r2SCAN+rVV10, from the Fermi surface gives Li4Mg2Al5H5 (R-3m) an average unscreened plasma frequency of 4.96 eV.

Boltzmann equation in PET-MAD (on a structure that the potential relaxed and DFT didn't) predicts that ZnF$_2$ (zinc(II) fluoride) (I4$_1$/amd) (temperature: 300) has an average lattice thermal conductivity at 300 K from the Boltzmann transport equation with a machine-learned potential of 5.00 W/m-K, a lattice thermal conductivity along the most conductive direction at 300 K from the Boltzmann transport equation with a machine-learned potential of 5.70 W/m-K, a MLIP-BTE phonon thermal conductivity at 300 K, minimised over all directions of 3.70 W/m-K, a κ$_L$,max/κ$_L$,min at 300 K (MLIP, BTE) of 1.56, a mean lattice contribution to the thermal conductivity at 300 K with all elements monoisotopic (Boltzmann equation, machine-learnt potential) of 5.10 W/m-K and an average fractional linewidth Γ/ω at T = 300 K from the phonon BTE with an ML potential of 5.0 %.

r2SCAN+rVV10 gives Cs$_2$LiAlCl$_6$ (P-3m1) a net magnetization of 0.00 μB/atom.

r2SCAN meta-GGA predicts that BaAgCu3Se3 (Cmcm) has a net magnetization of 0.00 μB/atom.

r2SCAN meta-GGA predicts that spinel MgRh$_2$O$_4$ (temperature: 300, grain: 20) has a κ$_L$ along the highest-κ direction at 300 K (r2SCAN, BTE) of 55.96 W/m-K, a κ$_L$ (avg., isotopically pure, 300 K, r2SCAN-BTE) of 56.25 W/m-K, a r2SCAN BTE 4ph share of heat-carrying phonon scattering at T = 300 K of 3 % and a phonon mean free path at 50% cumulative lattice thermal conductivity at 300 K (BTE, r2SCAN) of 205.1 nm.

r2SCAN meta-GGA predicts that Zn$_4$N$_2$BrCl (P2$_1$) has a ρ of 4.81 g/cm^3, an energy relative to competing phases of 1 meV/atom and an energy of cohesion of 2.84 eV atom⁻¹.

r2SCAN meta-GGA gives scheelite-type samarium orthovanadate (temperature: 300) a κ$_L$ along c at 300 K (r2SCAN-BTE) of 5.86 W/m-K.

r2SCAN meta-GGA gives HfO(ClO2)2 (I212121) a formation energy from the elements of -1.13 eV atom⁻¹.

r2SCAN, static, by perturbation theory gives SnB$_2$O$_3$F$_2$ (P31m) a largest static nonlinear optical coefficient d for parallel polarisations of 1.85 pm/V and a powder-averaged static SHG coefficient of 1.27 pm/V.

anisotropic Eliashberg theory in PBEsol gives hcp TcH an anisotropic Eliashberg T$_c$ of 0.4 K.

PBEsol, on the structure from r2SCAN predicts that CsLuF$_4$ (Cmcm) has a PBEsol high-frequency dielectric constant of 2.16.

r2SCAN+rVV10 predicts that Na$_2$Se$_2$ (disodium diselenide) (P6$_3$/mmc) has a mean atomic volume of 24.7 Å³ per atom.

r2SCAN meta-GGA gives SrRh$_2$B$_2$ (Fddd) a formation energy from the elements of -0.65 eV atom⁻¹.

r2SCAN+rVV10, harmonic gives BaAg$_2$S$_2$ (P-3m1) (element: Ba) a lowest zone-center optical phonon frequency (dispersion-corrected r2SCAN, negative if imaginary) of 54 1/cm, a r2SCAN maximum zone-center phonon frequency without the nonanalytic correction of 261 1/cm, a lowest cell-doubling phonon frequency (r2SCAN, negative if imaginary) of 22 1/cm, a r2SCAN most negative phonon frequency (0 if no imaginary modes) of 0 1/cm, a maximum phonon frequency (r2SCAN) of 272 1/cm and a mean phonon wavenumber at the r²SCAN level of 129 1/cm.

r2SCAN meta-GGA predicts that Sn$_2$As$_{12}$P$_7$ (P-3) has a mean atomic volume of 22.5 Å³ per atom.

PBEsol, for the best-conducting or the mean polarisation gives CaF2-type cobalt disilicide (wavelength: 633, thickness: 10) (remark: above a zero of ε1 at 1.78 eV that is too damped to count) an energy ħω_pl of the lowest plasma resonance (highest-conductivity or mean polarisation) of 20.43 eV.